With LAK, we obtain for the (010) surface of RbO [Immm] (11.9 Å film) (remark: doubtful: it includes the strain energy of another functional's geometry) a surface energy σ of 0.36 J m⁻². With DFT (PBEsol), we obtain for the (100) surface plane of CoPtSi<sub>2</sub> [Pmn2<sub>1</sub>] (5.1 Å film) a surface energy σ of 2.12 J m⁻². With DFT (LDA), we obtain for the (0001) surface plane of Fe<sub>3</sub>Co<sub>2</sub> [R-3m] (8.2 Å film) a surface energy σ of 3.59 J m⁻². Calculations on the (110) surface plane of TaTe<sub>4</sub> [P4/mcc] (13.8 Å film) with DFT (PBEsol) yield a surface energy σ of 0.28 J m⁻². With DFT (PBE), we obtain for the (100) surface plane of PtPdSi<sub>2</sub> [Pmn2<sub>1</sub>] (7.1 Å film) (remark: doubtful: it includes the strain energy of another functional's geometry) a surface energy σ of 1.48 J m⁻². With PBE+D3(BJ), we obtain for the (11-20) surface of AlB2P2Sb [P3m1] (7.2 Å film) (remark: doubtful: it includes the strain energy of another functional's geometry) a surface energy σ of 1.07 J m⁻². Calculations on the (110) surface plane of Cs<sub>2</sub>Pt<sub>3</sub>S<sub>2</sub>Se<sub>2</sub> [Fmm2] (8.4 Å film) with DFT (PBE) (remark: doubtful: it includes the strain energy of another functional's geometry) yield a surface energy σ of 0.74 J m⁻². With MACE-MPA-0 (machine-learned potential), we obtain for the (010) surface plane of HfTiO<sub>4</sub> [Pc] (4.9 Å film) a surface energy σ of 0.65 J m⁻². With SevenNet-l3i5 (machine-learned potential), we obtain for the (11-20) surface of TaMoC2 [P-6m2] (7.3 Å film) a surface energy σ of 2.93 J m⁻². With MACE-MPA-0 (machine-learned potential), we obtain for the (110) surface plane of HP3-SiS<sub>2</sub> (7.6 Å film) a surface energy σ of 0.48 J m⁻². Calculations on the (001) surface of C54 TiSi2 [Fddd] (10.7 Å film) with SevenNet-0 (machine-learned potential) yield a surface energy σ of 1.24 J m⁻². With DFT (PBEsol), we obtain for the (010) surface plane of Bi<sub>2</sub>Sb<sub>2</sub>SeTe<sub>5</sub> [Cm] (6.4 Å film) a surface energy σ of 0.44 J m⁻².